First-principles data

a-Al$_{2}$O$_{3}$ slab with 7.2 surface OH per nm², reaction O-H* + MoO2(acac)2 → O-MoO2(acac)* + Hacac (MoO2(acac)2 = bis(acetylacetonato)dioxomolybdenum) at a full inhibitor layer of bis(dimethylamino)dimethylsilane (bound by SiMe2(NMe2)2 + H* → SiC4H12N* + C2H7N; 1.8 per nm²), simulation cell cross-section 1.11 nm² / rev-vdW-DF2//r²SCAN+rVV10 (remark: not checked against measurements; a higher saddle may lie on the way; an unconfirmed saddle; one patch of a glass that a learned potential made; the slab has a lower form) / transition-state energy relative to the separated reactants 0.27 eV
clean (0001) facet of Co, reaction Ru(PhEt)(Et-chd) → Ru(PhEt)* + Et-chd* (Ru(PhEt)(Et-chd) = (1-ethyl-1,4-cyclohexadiene)(ethylbenzene)ruthenium), simulation cell cross-section 1.47 nm² / RPBE//r²SCAN+rVV10 (remark: r2SCAN+rVV10 missed its lab check on barriers; from a constrained structure, not a true saddle) / transition-state energy relative to the separated reactants 0.94 eV
Cu$_{2}$O(100) with 5.6 bridging OH per 100 Å² (model for the native oxide on copper), reaction HfCl4 → HfCl4* (between the inhibitors) at a full inhibitor layer of 3-hexyne (bound by hexyne + H* → C6H11*; 2.8 per nm²), simulation cell cross-section 1.43 nm² / optB88-vdW//r²SCAN+rVV10 (remark: not checked against measurements; a lower path may exist; the top may be a constrained point on the way into the layer) / transition-state energy relative to the separated reactants -0.10 eV / reaction barrier from the adsorbed state 0.97 eV
W(110), with half a layer of O in threefold hollows (2×1), reaction Ru(tmm)(CO)3 → Ru(tmm)(CO)2* + CO* (Ru(tmm)(CO)3 = tricarbonyl(trimethylenemethane)ruthenium), 1.13 nm² cell / rev-vdW-DF2//r²SCAN+rVV10 (remark: r2SCAN+rVV10 missed its lab check on barriers; a lower path may exist; the saddle may be that of another motion) / transition-state energy relative to the separated reactants -0.57 eV
clean (111) facet of Cu, reaction Al(iBu)3 → C12H26Al* + H* (by C-H scission; Al(iBu)3 = triisobutylaluminium) at a full inhibitor layer of aniline (bound by aniline → C6H6N* + ½ H2; 5.4 per nm²), simulation cell cross-section 1.48 nm² / rev-vdW-DF2//r²SCAN+rVV10 (remark: not checked against measurements; a surface atom is drawn up, over an unknown barrier; an unconfirmed saddle) / transition-state energy relative to the separated reactants 1.49 eV / reaction barrier from the adsorbed state 2.12 eV / TS energy on the inhibited surface relative to that on the uninhibited surface, each at its best site 1.95 eV
distorted cubic TaN(100), bare, reaction [C2H6N]* + HfCl4 → Cl* + [C2H6N]HfCl3 at a full inhibitor layer of bis(dimethylamino)dimethylsilane (bound by SiMe2(NMe2)2 → SiC4H12N* + C2H6N*; 1.3 per nm²), simulation cell cross-section 1.54 nm² / r²SCAN+rVV10 (remark: not checked against measurements; from a constrained structure, not a true saddle; its electronic state is in doubt; the ideal slab's distortion is peculiar to this cell; the true top may be higher) / transition-state energy relative to the separated reactants -0.38 eV / reaction barrier from the adsorbed state 1.44 eV
clean (0001) facet of Ru, reaction HfCp2Me2 → C12H15Hf* + H* (by C-H scission; HfCp2Me2 = bis(cyclopentadienyl)dimethylhafnium) at a full inhibitor layer of acetic acid (bound by AcOH → C2H3O2* + ½ H2; 7.6 per nm²), less one molecule per cell,, simulation cell cross-section 1.57 nm² / rev-vdW-DF2//r²SCAN+rVV10 (remark: not checked against measurements; a higher saddle may lie on the way; from a constrained structure, not a true saddle; the inhibitors move aside, over an unknown barrier) / transition-state energy relative to the separated reactants 2.70 eV / reaction barrier from the adsorbed state 3.12 eV / TS energy on the inhibited surface relative to that on the uninhibited surface, each at its best site 3.73 eV
TiN(100) (clean surface), reaction Mo(cht)(CO)3 → C10H7MoO3* + H* (by C-H scission, on the surface's metal atoms; Mo(cht)(CO)3 = tricarbonyl(cycloheptatriene)molybdenum) at a full inhibitor layer of pyridine (bound by pyridine → C5H4N* + ½ H2; 4.5 per nm²), less one molecule per cell,, simulation cell cross-section 1.78 nm² / rev-vdW-DF2//r²SCAN+rVV10 (remark: not checked against measurements) / transition-state energy relative to the separated reactants 2.03 eV / TS energy on the inhibited surface relative to that on the uninhibited surface, each at its best site 2.19 eV